DFT results

Within PBEsol on HSE06 geometries, a Pd atom occupying a Sn lattice site in rutile tin dioxide (charge +1, spin 1/2, about C2v symmetry, nucleus: Sn with 6 O at 2.06 to 2.07 Å, 3.71 Å from the atom with the most spin, mean of 2 alike) (remark: the isotropic part lacks core polarization) is found to have an a<sub>iso</sub>(¹¹⁹Sn) of 16.4 MHz and an anisotropic ¹¹⁹Sn hyperfine coupling constant b (A∥ = a + 2b) of -0.32 MHz.
A substitutional Be atom next to a substitutional Sn atom in cubic diamond (carbon) (charge -1, spin 1/2, about C3v symmetry, nucleus: Sn with 6 C at 1.93 to 2.46 Å and 1 Be at 1.96 Å, part of the defect, 1.96 Å from the atom with the most spin) was studied in r²SCAN on HSE06 geometries (remark: the isotropic part lacks core polarization), where its a<sub>iso</sub>(¹¹⁹Sn) equals -6682 MHz and its anisotropic ¹¹⁹Sn hyperfine coupling constant b (A∥ = a + 2b) equals -352 MHz.